At the CCSD(T) with measured sublimation enthalpies and rev-vdW-DF2's formation energy of the solid level, the reaction Ti(N(CH3)2)3Cp(g) + 2 SiH3N(CH3)2(g) → TiSi2(s) + 5 CH3NCH2(g) + 5/2 C2H4(g) + 3 H2(g) shows a ΔH_298K for the reaction of 5.96 eV.
At the ωB97M(2) with measured sublimation enthalpies and rev-vdW-DF2's formation energy of the solid level, the reaction Sc(N(CH3)2)3(g) + 3 Al(CH3)3(g) → Al3Sc(s) + 3 CH3NCH2(g) + 3 C2H6(g) + 3 CH4(g) (remark: the same calculation in ωB97M-V missed its lab check) shows a ΔH_298K for the reaction of -0.99 eV.
According to ωB97M(2) with measured sublimation enthalpies and rev-vdW-DF2's formation energy of the solid, MoSi₂ deposition via MoCl₄(g) + 6 SiH₂I₂(g) → MoSi₂(s) + SiCl₄(g) + 3 SiI₄(g) + 6 H₂(g) (remark: the same calculation in ωB97M-V missed its lab check) has a ΔH_298K for the reaction of -5.22 eV.
According to ωB97M(2) with measured sublimation enthalpies, the reaction Ru(acac)2(CO)2(g) + 6 Zn(C2H5)2(g) → Ru(s) + 6 Zn(g) + 15 C2H4(g) + 6 CO(g) + 7 H2(g) (acac: acetylacetonate) (remark: the same calculation in ωB97M-V missed its lab check) has a ΔH_298K for the reaction of 19.34 eV.
According to ωB97M-V with measured sublimation enthalpies and rev-vdW-DF2's formation energy of the solid, the reaction Ni(acac)2(g) + 2 SiH3CH3(g) → NiSi2(s) + 2 CH3C(O)CHCCH2(g) + 2 HCHO(g) + 5 H2(g) (acac: acetylacetonate) (remark: this method missed its lab check) has a ΔH_298K for the reaction of 5.60 eV.
At the ωB97M-V with measured sublimation enthalpies and rev-vdW-DF2's formation energy of the solid level, the reaction Ni(CH2CHCH2)Cp(g) + SiH3CH3(g) → NiSi(s) + CpH(g) + CH3CHCH2(g) + 1/2 H2(g) + CH3(g) (remark: this method missed its lab check) shows a ΔH_298K for the reaction of -0.60 eV.
According to ωB97M-V with measured sublimation enthalpies, the reaction Mo(acac)3(g) + 3/4 NH3(g) → Mo(s) + 3 CH3CHO(g) + 21/8 C2H4(g) + 3/4 HCN(g) + 3 CO(g) (acac: acetylacetonate) (remark: this method missed its lab check) has a ΔH_298K for the reaction of 6.70 eV.
According to ωB97M-V with measured sublimation enthalpies, the reaction IrF6(g) + 3/2 SiHCl3(g) + 3/2 H2(g) → Ir(s) + 3/2 SiF4(g) + 9/2 HCl(g) (remark: this method missed its lab check) has a ΔH_298K for the reaction of -11.88 eV.
According to CCSD(T) with measured sublimation enthalpies and rev-vdW-DF2's formation energy of the solid, the reaction Ru(C6H6)(chd)(g) + 1/3 Si3H8(g) → RuSi(s) + 2 C6H6(g) + 7/3 H2(g) (chd: 1,3-cyclohexadiene) has a ΔH_298K for the reaction of -2.39 eV.
At the ωB97M(2) with measured sublimation enthalpies and rev-vdW-DF2's formation energy of the solid level, the reaction Co(CH2CHCH2)(CO)3(g) + SiH3CH3(g) → CoSi(s) + C2H4(g) + C2H2(g) + 3 CO(g) + 5/2 H2(g) (remark: the same calculation in ωB97M-V missed its lab check) shows a ΔH_298K for the reaction of 5.37 eV.
At the ωB97M(2) with measured sublimation enthalpies and rev-vdW-DF2's formation energy of the solid level, the reaction PtF₆(gas) + 5/4 Si₂H₆(gas) ⟶ PtSi(solid) + 3/2 SiF₄(gas) + 15/4 H₂(gas) (remark: the same calculation in ωB97M-V missed its lab check) shows a ΔH_298K for the reaction of -20.52 eV.
At the ωB97M-V with measured sublimation enthalpies and rev-vdW-DF2's formation energy of the solid level, the reaction WCl5(g) + 9/2 SiH4(g) → WSi2(s) + 5/2 SiCl2(g) + 9 H2(g) (remark: this method missed its lab check) shows a ΔH_298K for the reaction of -1.90 eV.